| crystal | symmetry | system | method | remark | mean electron mass [m_e] |
|---|---|---|---|---|---|
| Li3PTe4 | P-43m | - | PBEsol | - | 0.69 |
| Cd4MgS2Te3 | Cm | - | r²SCAN | - | 0.14 |
| InPS3Se | P1 | - | PBEsol | doubtful | 0.30 |
| Cs2PbCl6 (caesium hexachloroplumbate(IV)) | P-3m1 | - | optB86b-vdW | - | 0.60 |
| Hg6Se5S | C2 | - | LDA | - | 1.37 |
| Ca6O8Sn | Fm-3m | - | HSE06 | - | 0.40 |
| CsNa2P | Pmmn | - | AM05 | - | 0.13 |
| Ba3O8Sr | Immm | - | r²SCAN | - | 0.60 |
| MgSe3Sr2 | Immm | - | PBEsol | doubtful | 0.19 |
| BiCdF8Sb | Cm | - | LDA | - | 1.18 |
| K2S2Te | Cmc21 | - | r²SCAN | doubtful | 0.50 |
| AlCl6Cs2Li | Fm-3m | - | r²SCAN | - | 0.52 |
| C4Ge3Ti | R3m | - | r²SCAN | - | 0.67 |
| Ge2MgO4Sn | I4mm | - | rVV10 | - | 0.55 |
| Ca4Cs2KRbSb4 | I4mm | - | r²SCAN | - | 0.64 |
| AlVO4 (aluminum orthovanadate) | C2/m | - | r²SCAN | doubtful | 3.07 |
| BaS3Sn | C2/m | - | HSE06 | - | 0.71 |
| BeZn3Se2Te2 | Pmm2 | - | r2SCAN+rVV10 | - | 0.16 |
| GeMgS4Tl2 | I-42m | - | r²SCAN | - | 0.34 |
| Br6InNaSr2 | R3 | - | r²SCAN | - | 0.93 |
| CaCdOSe | P63mc | - | PBEsol+D3 | - | 0.18 |
| GeSi9 | I-4 | - | MS1 | doubtful | 0.27 |
| HgS2Zn | I-42d | - | r2SCAN+D3(BJ)-ATM | - | 0.12 |
| MgAg2ZrSe4 | I-42m | - | PBEsol | - | 0.97 |
| Li2MgZnAs2 | P-4m2 | 1 + 1 superlattice | MS-PBEl | - | 0.11 |
| Bi2Li2O2SSe | P4mm | - | BEEF-vdW | - | 0.33 |
| Na4Cu2PSb | Amm2 | - | MS1 | - | 0.25 |
| AgH4MoNO4 | I-4 | - | r2SCAN+D3(BJ) | - | 0.83 |
| As3Cd3S2Sc3Se | Cm | - | r²SCAN | - | 0.25 |
| AsPRh2Ti2 | P-4m2 | - | optB88-vdW | doubtful | 0.62 |
| AlGaO8V2 | Cm | - | WC | doubtful | 1.98 |
| AgAlCd2Se4 | I-42m | - | LDA | - | 0.08 |